TiWRu3Co3 (P-4m2), neutral Co-on-Ru antisite (Co_{Ru}) (next to 6 Co, 2 Ru, 2 Ti and 2 W), cell size N_atoms = 32 by r²SCAN → average displacement of first-nearest-neighbor atoms away from the defect site -0.035 Å, maximum atomic displacement in the host lattice 0.037 Å
Mg2InN, (11-20) film, about 8 Å thick (on the ordered crystal's own axes), with Al for the outermost In by HSE06 → electron work function 3.90 eV
TiRhCu2 (I4/mmm) by PBEsol → DOS within ~0.2 eV of E_F 0.415 states/eV per atom, ⟨v_F⟩ 3.898 10⁵ m/s
In3Ga3B2As8 (Pm), Cd at the In position (Cd_{In}) (site 2 of 3), 1 of 6 replaced by HSE06 → calculated energy gap between occupied and unoccupied states 0.000 eV
NbPd7 (1 0 0) (I4/mmm), slab thickness = 7.8 Å by HSE06 → electron work function 4.78 eV
Ti2NbSi2 (P4/mbm), neutral Nb-on-Ti antisite (Nb_{Ti}), 30-atom supercell, referenced to the pure elements by SevenNet-0 (machine-learned potential) → formation energy 0.25 eV
Ba2CaFeSe6 (C2/m) by PBEsol → DOS within ~0.4 eV of E_F 0.356 states/eV per atom, DOS spin polarization near E_F -58.69 %, highest spin moment of any atom 2.949 μ_B
WCo (P63/mmc), Ni at the Co position (Ni_{Co}), 1 of 18 replaced by rev-vdW-DF2 (remark: doubtful: it includes the strain energy of another functional's geometry) → energy of substitution 0.14 eV
Rb2Sb2Al2O7 (P-3m1), H at the O position (H_{O}) (5-fold site), 1 of 14 replaced by HSE06 → unit-cell edge length a 5.716 Å, lattice parameter c 8.386 Å, average bond length at the dopant site (2 nearest neighbors) 2.178 Å, change in average atomic volume -0.795 %
TmFe4Cu3O12 (Im-3) by PBEsol → DOS within ~0.4 eV of E_F 0.792 states/eV per atom, DOS spin polarization near E_F -50.31 %, highest spin moment of any atom 1.700 μ_B
Sc3AlSe4Te2 (C2) by GW (G₀W₀@r2SCAN) → calculated VBM–CBM gap 1.69 eV
La2Pd4AuSb3 (P-4m2), neutral native Sb interstitial (Sb_{i}), cell size N_atoms = 30 by r²SCAN → DOS within ~0.4 eV of E_F 0.420 states/eV per atom
Ca2PbSnO6, (010) film, about 12 Å thick (on the ordered crystal's own axes) by rMS-RPBEl → E_vac − E_CBM 4.83 eV
Zn6Hg2S6TeSe (Imm2) by PET-OMAD-S (machine-learned potential) → modulus of rigidity (Hill average) 25.06 GPa, VRH Young's modulus 66.64 GPa, highest zone-center phonon frequency of the computed cell 314.3 cm⁻¹, excess enthalpy over a mechanical mixture of Amm2 Zn3HgS3Se and Amm2 Zn3HgS3Te 1.814 meV per atom, Poisson's ratio (Voigt–Reuss–Hill average) 0.330, polycrystalline longitudinal elastic wave velocity v_l 4.194 km s⁻¹
Ba2VN3 (Cmce), As at the N position (As_{N}) (site 2 of 3), 1 of 12 replaced by PBEsol → calculated max. energy gap near E_F 1.169 eV, calculated energy gap between occupied and unoccupied states 1.169 eV
Ta2WB2 (1 0 0) (P4/mbm), slab thickness = 15.2 Å by HSE06 → calculated VBM–CBM gap 0.00 eV